Formula, Space group, Case, Method, Volume [Å^3/atom]
Ag2CoSnS4, I-4, +1% biaxial strain parallel to (001), PBEsol, 22
In4N2PAs, Pmm2, -, r2SCAN, 21
NaGaCl3Br, Cm, "Cm-ordered, unlike-pair fraction 50%", PBEsol, 29
GaBiTe2, P-1, -, r2SCAN, 31